{"formula": "N replacing O, plus added H, near the interface of an amorphous SiO2 layer on amorphous InGaZnO4", "case": "3.0 Å deep in a-InGaZnO4, measured from interface 1", "xc": "DFT-r2SCAN", "remark": "one site in one model; the passivant doesn't stay bonded at the defect; not checked against measurements", "hydrogen binding energy with respect to interstitial H 6.0 Å into amorphous InGaZnO4 (positive = bound), Fermi level at the conduction-band minimum of amorphous InGaZnO4 [eV]": 0.61}